Calculated properties

the aqueous cleavage of the Si-O bond of SiF-O at a corner of the cage Si4O6, whose other corners bear H (a cluster model of SiO2) by water (helped by H3PO4) (3 additional explicit water molecules, 1 M etchant, associative mechanism) was studied in r2SCAN-D4/SMD//B3LYP-D4 (remark: this method missed its lab check; the change with temperature is unreliable), where its log10 of the Eyring rate per bond in s⁻¹ (80 °C, 1 mol/L of etchant) equals 6.6 and its log10 of the Eyring rate per bond in s⁻¹ (160 °C, 1 mol/L of etchant) equals 6.0.
the aqueous cleavage of the Si-N bond of SiH3-NHSiH3 (a cluster model of hydrogen-rich nitride or polysilazane) by H3PO4 (3 further explicit waters, etchant at 1 mol/L, associative path) was studied in LC-ωPBE-D3(BJ)/SMD//B3LYP-D4 (remark: this method missed its lab check; the change with temperature is unreliable; rough, as its top isn't a saddle; ωB97M-V's Si-N barriers are far below those from measured etch rates), where its log10 of the Eyring rate per bond in s⁻¹ (80 °C, 1 mol/L of etchant) equals 3.3 and its log10 of the Eyring rate per bond in s⁻¹ (160 °C, 1 mol/L of etchant) equals 3.2.
Within r2SCAN-D4/SMD//B3LYP-D4, the aqueous cleavage of the Si-Ge bond of SiF3-Ge(SiH3)3 (a cluster model of SiGe) by F⁻ (3 further explicit waters, etchant at 1 mol/L, associative path) (remark: this method missed its lab check; the change with temperature is unreliable; rough, as its top isn't a saddle; ωB97M-V's barriers for Ge and SiGe are far above those from measured etch rates) is found to have a log10 of the Eyring rate per bond in s⁻¹ (80 °C, 1 mol/L of etchant) of 7.4.
the aqueous cleavage of the Sn-O bond of SnF3-OSn(OH)3 (a cluster model of SnO2) by HCl (3 further explicit waters, etchant at 1 mol/L, its parts already together, a path on which the metal first binds the new group) was studied in ωB97M-V/C-PCM//B3LYP-D4 (remark: this method missed its lab check; the change with temperature is unreliable; the metal has fewer neighbors than in many solids, so may react far more easily than its film; the metal may hold too few waters; ωB97M-V's barriers on metals are below measured ones; forms with a further bridge, which can be much lower, were left out), where its log10 of the Eyring rate per bond in s⁻¹ (80 °C, 1 mol/L of preassociated etchant) equals 1.9.
Within ωB97M-V/C-PCM//B3LYP-D4, the aqueous cleavage of the Si-O bond of Si(OSiH3)(OH)2-OH (a cluster model of SiO2) by H2PO4⁻ (3 further explicit waters, etchant at 1 mol/L, associative path) (remark: this method missed its lab check; the change with temperature is unreliable) is found to have a log10 of the Eyring rate per bond in s⁻¹ (80 °C, 1 mol/L of etchant) of 4.9 and a log10 of the Eyring rate per bond in s⁻¹ (160 °C, 1 mol/L of etchant) of 4.5.
Within DLPNO-CCSD(T)/CBS//B3LYP-D4 plus ωB97M-V/SMD solvation, the aqueous-phase H<sub>2</sub>O<sub>2</sub> oxidation of the SiH(SiH<sub>3</sub>)<sub>2</sub>-SiH<sub>3</sub> cluster model of Si at its Si-Si bond (microsolvated with 1 extra H2O, 1 mol·L⁻¹ etchant, oxidation in several steps) (remark: this method missed its lab check; the change with temperature is unreliable) is found to have a log10 of the Eyring rate per bond in s⁻¹ (80 °C, 1 mol/L of etchant) of -11.2.
the aqueous cleavage of the Ge-O bond of Ge(OH)3-OGe(OH)3 (a cluster model of GeO2) by HF2⁻ (6 further explicit waters, etchant at 1 mol/L, associative path) was studied in LC-ωPBE-D3(BJ)/SMD//B3LYP-D4 (remark: this method missed its lab check; the change with temperature is unreliable), where its log10 of the Eyring rate per bond in s⁻¹ (80 °C, 1 mol/L of etchant) equals 8.0.
Si-Br cleavage in Si(SiH<sub>3</sub>)<sub>3</sub>-Br by F⁻ (halogen-etched Si cluster model, aqueous) (A-type (associative) path, +1 explicit H2O, 1 M etchant) was studied in r2SCAN-D4/SMD//B3LYP-D4 (remark: this method missed its lab check; the change with temperature is unreliable; rough, as its top isn't a saddle; with so few waters the barrier may be far off), where its log10 of the Eyring rate per bond in s⁻¹ (80 °C, 1 mol/L of etchant) equals 8.6.
wet-chemical oxidation of the Si-H bond in SiH(OH)<sub>2</sub>-H with an aqueous H<sub>2</sub>O<sub>2</sub> solution (oxidation by a one-step mechanism, 1 mol dm⁻³ etchant, 3 explicit water molecules added) was studied in ωB97M-V/C-PCM//B3LYP-D4 (remark: this method missed its lab check; the change with temperature is unreliable), where its log10 of the Eyring rate per bond in s⁻¹ (80 °C, 1 mol/L of etchant) equals -7.3.
the Si(OH)<sub>3</sub>-GeH<sub>3</sub> + H<sub>2</sub>SO<sub>5</sub> reaction in water (Si–Ge bond oxidation, cluster model of SiGe) (extra explicit H2O: 3, etchant: 1 M and preassociated, oxidation: multistep) was studied in LC-ωPBE-D3(BJ)/SMD//B3LYP-D4 (remark: this method missed its lab check; the change with temperature is unreliable; ωB97M-V's barriers for Ge and SiGe are far above those from measured etch rates), where its log10 of the Eyring rate per bond in s⁻¹ (80 °C, 1 mol/L of preassociated etchant) equals -3.2 and its log10 of the Eyring rate per bond in s⁻¹ (130 °C, 1 mol/L of preassociated etchant) equals -2.5.
Within ωB97M-V/C-PCM//B3LYP-D4, Cd–Te bond cleavage in Cd(OH)(H<sub>2</sub>O)<sub>2</sub>-TeH (a cluster model of CdTe) by HF in aqueous solution (3 extra explicit H2O, [etchant] = 1 M, incoming ligand coordinates to the metal first) (remark: this method missed its lab check; the change with temperature is unreliable; the metal has fewer neighbors than in many solids, so may react far more easily than its film; the metal may hold too few waters; ωB97M-V's barriers on metals are below measured ones) is found to have a log10 of the Eyring rate per bond in s⁻¹ (80 °C, 1 mol/L of etchant) of 2.7.
the aqueous cleavage of the Ga-O bond of GaF2(H2O)-OGa(OH)2(H2O) (a cluster model of Ga2O3) by acid hydrolysis with H3O⁺ (3 further explicit waters, etchant at 1 mol/L, hydrolysis) was studied in ωB97M-V/C-PCM//B3LYP-D4 (remark: this method missed its lab check; the change with temperature is unreliable; the metal has fewer neighbors than in many solids, so may react far more easily than its film; the metal may hold too few waters; ωB97M-V's barriers on metals are below measured ones; forms with a further bridge, which can be much lower, were left out), where its log10 of the Eyring rate per bond in s⁻¹ (80 °C, 1 mol/L of etchant) equals 4.1 and its log10 of the Eyring rate per bond in s⁻¹ (160 °C, 1 mol/L of etchant) equals 5.5.
F⁻-mediated splitting of Si(OSiH<sub>3</sub>)(OH)<sub>2</sub>-OSiH<sub>3</sub> (SiO<sub>2</sub> model cluster) at its Si–O bond under aqueous conditions (4 additional explicit water molecules, 1 M etchant, associative mechanism) was studied in PBE0-D3(BJ)/SMD//B3LYP-D4 (remark: this method missed its lab check; the change with temperature is unreliable), where its log10 of the Eyring rate per bond in s⁻¹ (80 °C, 1 mol/L of etchant) equals 2.1.
Within PBE0-D3(BJ)/SMD//B3LYP-D4, the aqueous oxidation of the Si-H bond of Si(OSiH3)2(SiH3)-H (a cluster model of silicon's native oxide) by H2O2 with F⁻ (extra explicit H2O: 3, etchant: 1 M and preassociated, oxidation: multistep) (remark: this method missed its lab check; the change with temperature is unreliable) is found to have a log10 of the Eyring rate per bond in s⁻¹ (80 °C, 1 mol/L of preassociated etchant) of 0.0.
the aqueous cleavage of the Si-O bond of SiH(CH3)2-OSiH3 (a cluster model of a silylated oxide or low-k film) by acid hydrolysis with H3O⁺ (3 further explicit waters, etchant at 1 mol/L, associative path) was studied in ωB97M-V/C-PCM//B3LYP-D4 (remark: this method missed its lab check; the change with temperature is unreliable; probably too high, as the hydronium must stay beside the bond), where its log10 of the Eyring rate per bond in s⁻¹ (80 °C, 1 mol/L of etchant) equals -0.7 and its log10 of the Eyring rate per bond in s⁻¹ (160 °C, 1 mol/L of etchant) equals 0.2.
the breaking of the germanium-germanium bond in GeH<sub>2</sub>(GeH<sub>3</sub>)-GeH<sub>3</sub> (a molecular model of germanium) by the HF<sub>2</sub>⁻ ion in water (adduct-free direct pathway, 1 M etchant, 2 added explicit waters) was studied in ωB97M-V/C-PCM//B3LYP-D4 (remark: this method missed its lab check; the change with temperature is unreliable; a lower path may exist; ωB97M-V's barriers for Ge and SiGe are far above those from measured etch rates), where its log10 of the Eyring rate per bond in s⁻¹ (80 °C, 1 mol/L of etchant) equals -10.9.